First-principles data

* WNbTaP3 (space group P3m1, #156), neutral P_W center, supercell size: 24 atoms: PBE mean outward shift of the defect site's first shell of neighbours -0.006 Å, largest shift of a host atom 0.068 Å
* C15 Ir2Ca: revTPSS density of states within about 0.4 eV of the Fermi level 0.847 states/eV per atom
* AgAu4 (space group R-3m, #166): MACE-MPA-0 (machine-learned potential) (remark: without LO-TO splitting) highest zone-center phonon frequency 141 cm-1
* K2SbNbO6 (space group Pmm2, #25), neutral V_Sb center, supercell size: 40 atoms: r2SCAN calculated widest gap near the Fermi level 1.460 eV, calculated gap between filled and empty levels 0.000 eV